When BaCuSn2 (Cmcm) is calculated with r2SCAN+rVV10, the width of the hyperbolic energy window is 0.00 eV, the chroma C* is 4, the CIELAB lightness is 75, the CIELAB a* is 0.00, the b* component in CIE L*a*b* color space is 4 and the plasma energy (minimum over polarisation directions) is 2.65 eV.
When Ba2InO (Cmcm) is calculated with r2SCAN+rVV10, the width of the hyperbolic energy window is 0.25 eV, the chroma C* is 7, the CIELAB lightness is 75.5, the CIELAB a* is -2, the b* component in CIE L*a*b* color space is 7 and the plasma energy (minimum over polarisation directions) is 0.89 eV.
We ran r2SCAN on L10 CrPt and found that its width of the hyperbolic energy window is 0.00 eV, its chroma C* is 10, its CIELAB lightness is 80, its CIELAB a* is -4, its b* component in CIE L*a*b* color space is -9 and its plasma energy (minimum over polarisation directions) is 4.80 eV.
When V7W (R-3m, rhombohedral) is calculated with r2SCAN, the width of the hyperbolic energy window is 0.00 eV, the chroma C* is 2, the CIELAB lightness is 78, the CIELAB a* is -1, the b* component in CIE L*a*b* color space is 1 and the plasma energy (minimum over polarisation directions) is 4.08 eV.
When CuTa2Te4 (Pm) is calculated with r2SCAN, the width of the hyperbolic energy window is 0.00 eV, the chroma C* is 3, the CIELAB lightness is 66, the CIELAB a* is 2, the b* component in CIE L*a*b* color space is -2 and the plasma energy (minimum over polarisation directions) is 1.52 eV.
We ran r2SCAN on ScHfSi2 (Amm2) and found that its width of the hyperbolic energy window is 0.00 eV, its chroma C* is 4, its CIELAB lightness is 73, its CIELAB a* is 2, its b* component in CIE L*a*b* color space is -3 and its plasma energy (minimum over polarisation directions) is 2.78 eV.
When Zr5Rh2 (C2/c, monoclinic) is calculated with r2SCAN, the width of the hyperbolic energy window is 0.00 eV, the chroma C* is 5, the CIELAB lightness is 78.7, the CIELAB a* is -1, the b* component in CIE L*a*b* color space is 5 and the plasma energy (minimum over polarisation directions) is 1.69 eV.
We ran r2SCAN on Mo3Si (P42/nbc, tetragonal) and found that its width of the hyperbolic energy window is 0.00 eV, its chroma C* is 3, its CIELAB lightness is 81, its CIELAB a* is 1, its b* component in CIE L*a*b* color space is 2.9 and its plasma energy (minimum over polarisation directions) is 1.87 eV.
We ran r2SCAN on Ca5Si7 (P-62m, hexagonal) and found that its width of the hyperbolic energy window is 0.00 eV, its chroma C* is 6, its CIELAB lightness is 68, its CIELAB a* is 0.00, its b* component in CIE L*a*b* color space is -6 and its plasma energy (minimum over polarisation directions) is 1.26 eV.
When La3Mg4Si4 (Immm) is calculated with r2SCAN, the width of the hyperbolic energy window is 0.00 eV, the chroma C* is 4, the CIELAB lightness is 73, the CIELAB a* is -1, the b* component in CIE L*a*b* color space is -4 and the plasma energy (minimum over polarisation directions) is 2.31 eV.
When YFe5Ga7 (Imm2, orthorhombic) is calculated with r2SCAN, the width of the hyperbolic energy window is 0.00 eV, the chroma C* is 2, the CIELAB lightness is 77, the CIELAB a* is 1, the b* component in CIE L*a*b* color space is 1 and the plasma energy (minimum over polarisation directions) is 3.23 eV.
When ScHf6N (C2/c, monoclinic) is calculated with r2SCAN, the width of the hyperbolic energy window is 0.00 eV, the chroma C* is 2, the CIELAB lightness is 77, the CIELAB a* is 1, the b* component in CIE L*a*b* color space is -2 and the plasma energy (minimum over polarisation directions) is 1.65 eV.